formula & symmetry & method & enthalpy of mixing ΔH$_{mix}$ with respect to pure Fd-3m germanium and Fd-3m tin [meV/atom] \\
\hline
tetragonal SnGe & I-4m2, no. 119 & DFT-PBE & 28.38 \\